Simulation summary

r²SCAN+rVV10 gives a top Hf atom (originally bonded to 6 O) carrying 2 OiPr (the surface has 2 H on its O atoms) on bare monoclinic HfO2(-111) (1.31 nm² cell) a Bader charge of the Hf atom of 2.74 e, a total Bader charge of the ligands of -1.41 e, an outward displacement of the Hf atom of 0.01 Å, a length of the Hf atom's shortest bond to the surface of 2.00 Å and a number of the Hf atom's remaining bonds to the surface of 5.